First-principles data

Compound; Symmetry; Case; Method; Result; measured
TiTaCu; P4/nmm; -; vdW-DF-cx; electronic DOS in a window of about ±0.2 eV centered on the Fermi energy 0.911 states/eV per atom; -
CsRb2InBr2Cl2; P2/m; -; GGA-PBEsol; formation energy from the elements -1.6 eV/atom; -
Ti3C2N; P-3m1; +2.4% uniaxial strain along [1-100]; GGA-PBEsol; "electronic DOS in a window of about ±0.2 eV centered on the Fermi energy 0.239 states/eV per atom; strain energy per atom 8.336 meV/atom; σ (uniaxial, tension positive) 11.35 GPa"; -
rutile-type ruthenium dioxide; -; uniaxial strain ε = +1.5% along [100]; r2SCAN meta-GGA; "electronic DOS in a window of about ±0.2 eV centered on the Fermi energy 0.510 states/eV per atom; Drude plasma energy ħω_p averaged over directions 3.448 eV; direction-averaged ρλ 13.67 10⁻¹⁶ Ω m²; strain energy per atom 0.732 meV/atom; σ (uniaxial, tension positive) 1.552 GPa"; unstrained RuO2 (P42/mnm): plasma energy 5.22 eV (Drude term of Drude-Lorentz fit, bulk)